First-principles data

1. sulvanite (Cu<sub>3</sub>VS<sub>4</sub>), (100) face: r2SCAN meta-GGA surface formation energy 0.6 J m⁻²
2. hexagonal Mn<sub>3</sub>Fe<sub>3</sub>SiBP [P-6, hexagonal]: r2SCAN meta-GGA formation energy per atom -0.4 eV per atom